First-principles data

AgFeSb (P4/nmm) by PET-OMat-S (machine-learned potential) => polycrystalline shear modulus in the Voigt-Reuss-Hill approximation 25.26 GPa, VRH-averaged elastic modulus E 68.34 GPa, elastic stiffness constant C11 113.7 GPa, elastic stiffness constant C12 70.71 GPa, elastic stiffness constant C13 48.93 GPa, elastic stiffness constant C33 131.9 GPa
LaTa2Ir2 (I4/mmm, tetragonal) by TM => electronic density of states near the Fermi level (within about 0.2 eV) 0.642 states/eV per atom